First-principles data

## NaNbSe$_{2}$ in P6$_{3}$/mmc
HSE06 with spin–orbit coupling results
intrinsic Seebeck coefficient at 600 K with DOS scattering: 419 μV/K
intrinsic Seebeck coefficient at 900 K with DOS scattering: 237 μV/K

## RbMg$_{4}$Sb$_{3}$ in P4/mmm
r2SCAN+rVV10 results
rms displacement of Rb along c at 298 K: 0.178 Å
rms vibrational amplitude of rubidium in a direction perpendicular to c at 298 K: 0.193 Å
rms displacement of Mg along c at 298 K: 0.143 Å
rms vibrational amplitude of magnesium in a direction perpendicular to c at 298 K: 0.114 Å
rms displacement of Sb along c at 298 K: 0.119 Å
rms vibrational amplitude of antimony in a direction perpendicular to c at 298 K: 0.110 Å

## CuAlTe2 in I-42d, holes
r2SCAN with spin–orbit coupling results
maximum S²σ/τ at 600 K for abs(S) ≥ 100 μV/K: 21 ×10¹⁰ W/(m K² s)

## Ni$_{3}$In in P6$_{3}$/mmc
r2SCAN results
one-dimensional rms displacement of Ni atoms at 0 K: 0.042 Å
one-dimensional rms displacement of In atoms at 0 K: 0.034 Å

## MgZnSeS in R3m, p-type carriers
HSE06 with spin–orbit coupling results
absolute Seebeck coefficient S(T = 600 K) at doping level N = 1e+18 cm⁻³: 582 μV/K
absolute Seebeck coefficient S(T = 600 K) at doping level N = 1e+19 cm⁻³: 385 μV/K
absolute Seebeck coefficient S(T = 600 K) at doping level N = 1e+20 cm⁻³: 202 μV/K
absolute Seebeck coefficient S(T = 600 K) at doping level N = 1e+21 cm⁻³: 84 μV/K

## Ca$_{2}$Cu$_{3}$O$_{5}$ in Immm
r2SCAN results
mean atomic volume: 11.2 Å³ per atom

## ZnAlPS in R3m
r2SCAN results
mean onsite force constant of the zinc atoms: 102 N/m
mean onsite force constant of the aluminum atoms: 192 N/m
mean onsite force constant of the phosphorus atoms: 208 N/m
mean onsite force constant of the sulfur atoms: 150 N/m

## ordered FeSe$_{0.5}$S$_{0.5}$ in P4mm
r2SCAN+rVV10 results
Fe-projected mean phonon frequency: 195 1/cm
Se-projected mean phonon frequency: 155 1/cm
S-projected mean phonon frequency: 259 1/cm

## Zn$_{3}$Te$_{2}$Se in Cc, n-type carriers
r2SCAN with spin–orbit coupling results
maximum S²σ/τ at 600 K for abs(S) ≥ 100 μV/K: 3.7 ×10¹⁰ W/(m K² s)

## CaZn$_{3}$O$_{4}$ in Cm
r2SCAN results
elastic stiffness constant C$_{11}$: 161 GPa
elastic stiffness constant C$_{12}$: 99.1 GPa
elastic stiffness constant C$_{13}$: 99.7 GPa
elastic stiffness constant C$_{22}$: 180 GPa
elastic stiffness constant C$_{23}$: 103 GPa
elastic stiffness constant C$_{33}$: 167 GPa

## TlBa$_{2}$(OH)$_{7}$ in C2/c, p-type carriers
r2SCAN with spin–orbit coupling results
remark: The holes are so heavy that they may hop rather than move in bands, which the calculation assumes
absolute Seebeck coefficient S(T = 900 K) at doping level N = 1e+18 cm⁻³: 791 μV/K
absolute Seebeck coefficient S(T = 900 K) at doping level N = 1e+19 cm⁻³: 593 μV/K
absolute Seebeck coefficient S(T = 900 K) at doping level N = 1e+20 cm⁻³: 394 μV/K
absolute Seebeck coefficient S(T = 900 K) at doping level N = 1e+21 cm⁻³: 194 μV/K

## BeSnP$_{2}$ in I$\bar{4}$2d
r2SCAN results
phonon contribution to the Helmholtz free energy (T = 50 K): 57 meV/atom
phonon contribution to the Helmholtz free energy (T = 100 K): 55 meV/atom
phonon contribution to the Helmholtz free energy (T = 200 K): 44 meV/atom
phonon contribution to the Helmholtz free energy (T = 298 K): 24 meV/atom
phonon contribution to the Helmholtz free energy (T = 600 K): -72 meV/atom
phonon contribution to the Helmholtz free energy (T = 1000 K): -257 meV/atom

## Li2ZrF6 in P-31m, electrons
r2SCAN with spin–orbit coupling results
remark: The electrons are so heavy that they may hop rather than move in bands, which the calculation assumes
absolute Seebeck coefficient S(T = 600 K) at doping level N = 1e+18 cm⁻³: -894 μV/K
absolute Seebeck coefficient S(T = 600 K) at doping level N = 1e+19 cm⁻³: -696 μV/K
absolute Seebeck coefficient S(T = 600 K) at doping level N = 1e+20 cm⁻³: -498 μV/K
absolute Seebeck coefficient S(T = 600 K) at doping level N = 1e+21 cm⁻³: -300 μV/K

## CuZnMnSnSe$_{4}$ in I$\bar{4}$, temperature: 300 K
r2SCAN+rVV10 results
median MFP of heat-carrying phonons: 6.0 nm
median phonon group velocity (heat-carrying modes): 1.5 km/s
median τ of heat-carrying phonons: 5.1 ps

## MgAg$_{2}$In in Fm$\bar{3}$m
r2SCAN results
bulk resistivity at room temperature: 6.1 μΩ·cm

## Sr$_{2}$YMoO$_{6}$ in C2/m
r2SCAN+U results
NN Mo–O separation: 1.91 Å
NN Y–O separation: 2.22 Å
NN Sr–O separation: 2.54 Å